Computed values

We ran rev-vdW-DF2 on the reaction Rh(acac)(CO)2* → Rh(acac)(CO)* + CO* on Rh(211) (acac: acetylacetonate) and found that its breaking Rh-C bond distance at the TS is 2.44 Å, its magnitude of the imaginary vibrational wavenumber at the saddle point, slab kept rigid is 182 cm⁻¹, its net atomic Bader charges summed over the adsorbate in the transition state is -0.65 e and its ZPVE correction to the forward barrier height is -0.02 eV.
We ran rev-vdW-DF2 on the reaction Rh(C2H5)(CO)2* + H* → Rh(CO)2* + C2H6* on Al/Rh-terminated RhAl(110) and found that its breaking Rh-C bond distance at the TS is 2.18 Å, its C–H distance in the transition state, forming bond is 1.79 Å, its magnitude of the imaginary vibrational wavenumber at the saddle point, slab kept rigid is 576 cm⁻¹, its net atomic Bader charges summed over the adsorbate in the transition state is -0.91 e and its ZPVE correction to the forward barrier height is 0.02 eV.
We ran rev-vdW-DF2 on the RhSi(011) surface process Rh(CH2CHCH2)2* + H* → Rh(CH2CHCH2)* + CH3CHCH2* (terminating layer Si, MnP-type crystal, axis order b < a < c) (remark: the saddle is only one stage's, and another may be higher; DFT didn't follow the whole path) and found that its breaking Rh-C bond distance at the TS is 3.02 Å, its C–H distance in the transition state, forming bond is 1.10 Å, its magnitude of the imaginary vibrational wavenumber at the saddle point, slab kept rigid is 109 cm⁻¹, its net atomic Bader charges summed over the adsorbate in the transition state is -1.21 e and its ZPVE correction to the forward barrier height is 0.01 eV.